Computed values

rev-vdW-DF2 on r2SCAN+rVV10 geometries gives single K atom on freestanding pristine hexagonal bilayer SiO2 (remark: not checked against measurements) a cross-layer diffusion barrier starting at the landing site of 1.17 eV.
r2SCAN+rVV10 gives an isolated W atom on unsupported graphene with a divacancy whose rim has 4 C sites occupied by O (remark: not checked against measurements; the atom falls into the opening, which then holds it; a hop in from further out wasn't calculated; leaving the opening costs more) a cross-layer diffusion barrier starting at the landing site of 0.00 eV.
RPBE on r2SCAN+rVV10 geometries gives one Na atom adsorbed on free-standing monolayer graphene with a pentagon-heptagon grain boundary of tilt angle 21.8° (remark: not checked against measurements) a cross-layer diffusion barrier starting at the landing site of 9.46 eV.
rev-vdW-DF2 on r2SCAN+rVV10 geometries predicts that Ta adatom on a free-standing GaS monolayer containing a single top-layer S vacancy (remark: not checked against measurements; the top is a crossing of two electronic states; a trap on the path costs more to leave; from below, a trap on the path costs more to leave; assumes that the spin changes freely) has an activation energy for passing through the sheet from above, starting from the landing site of 2.46 eV.
rev-vdW-DF2 on r2SCAN+rVV10 geometries gives one Re atom on defect-free freestanding single-layer 1H-MoSe2 (remark: not checked against measurements; a trap on the path costs more to leave) a cross-layer diffusion barrier starting at the landing site of 0.01 eV.
HSE06+rVV10 on r2SCAN+rVV10 geometries predicts that single Ni atom on freestanding 1H-MoTe2 monolayer with an Te divacancy formed by removing the top and bottom Te atoms of one column (remark: not checked against measurements) has a cross-layer diffusion barrier starting at the landing site of 0.47 eV.
RPBE on r2SCAN+rVV10 geometries gives one V atom on free-standing graphene with a divacancy rebuilt as three pentagons and three heptagons (remark: not checked against measurements; assumes that the spin changes freely) a cross-layer diffusion barrier starting at the landing site of 3.12 eV.
HSE06+rVV10 on r2SCAN+rVV10 geometries predicts that one Ru atom on free-standing monolayer 1H-MoS2 with one S vacancy in the upper face, at 6% biaxial tension (remark: not checked against measurements; assumes that the spin changes freely; leaving the opening costs more) has an activation energy for passing through the sheet from above, starting from the landing site of 0.33 eV and an Eb(bottom→top) through the sheet, referenced to the landing site of 0.33 eV.
rev-vdW-DF2 on r2SCAN+rVV10 geometries predicts that one Ni atom on free-standing monolayer h-BN with a single B vacancy, at 2% biaxial tension (remark: not checked against measurements; leaving the opening costs more) has a cross-layer diffusion barrier starting at the landing site of 0.77 eV.
HSE06+rVV10 on r2SCAN+rVV10 geometries gives Ru adatom on free-standing graphene with a divacancy (remark: not checked against measurements; leaving the opening costs more) a cross-layer diffusion barrier starting at the landing site of 1.36 eV.
HSE06+rVV10 on r2SCAN+rVV10 geometries gives Ga adatom on a free-standing 1T-HfS2 monolayer containing a single top-layer S vacancy (remark: not checked against measurements) an activation energy for passing through the sheet from above, starting from the landing site of 2.65 eV and an Eb(bottom→top) through the sheet, referenced to the landing site of 2.08 eV.
RPBE on r2SCAN+rVV10 geometries gives one Sn adatom on unsupported graphene with a tri-vacancy (remark: not checked against measurements; leaving the opening costs more) a cross-layer diffusion barrier starting at the landing site of 1.14 eV.